{"compound": "Y6ZnTe3S2", "space_group": "C2/m", "system": "neutral tellurium antisite on the yttrium site (Te_{Y}) (site 2 of 2), 36-atom cell, from the pure elements", "method": "r2SCAN", "formation energy [eV]": 1.67}
{"compound": "TiTaNbRh(110)", "space_group": "P4mm", "system": "9.0 Å film", "method": "HSE06", "work function [eV]": 4.25}
{"compound": "Ag3AsS4", "space_group": "Pmn21", "system": "Bi substituting for Ag (site 1 of 2), 1 in 12", "method": "evGW0@r2SCAN", "theoretical widest gap near the Fermi level [eV]": 1.908, "theoretical gap between filled and empty levels [eV]": 1.908}
{"compound": "Ga4N3As", "space_group": "Pm", "system": "silicon incorporated on the arsenic sublattice (Si_{As}), 1 in 4", "method": "PBEsol", "substitution energy [eV]": 0.52}